tetragonal AgPt2Sc (P4/mmm)
functional: DFT (PBEsol)
lowest optical phonon at the zone centre (negative if imaginary): 117.2 cm⁻¹

SnC9Si2 (P-4m2), +1.2% uniaxial strain along [110]
functional: HSE06 hybrid DFT
remark: doubtful
calculated smallest direct gap: 0.914 eV